ωB97M-V//r²SCAN+rVV10 run on hydroxylated α-quartz SiO2(0001) with 9.7 geminal silanols per nm², etch step (*O)SiF3 + HF(g) + NH3(g) → *OH + NH3(g) + SiF4(g) (HF breaking the last Si-O back bond, with NH3 as the proton's relay; once the site has reacted with 1 HF), 1.44 nm² cell (remark: not checked against measurements; a proton is already shared or passed in the adsorbed state) finished: co-adsorption energy of both molecules before reaction (negative if bound) = -1.18 eV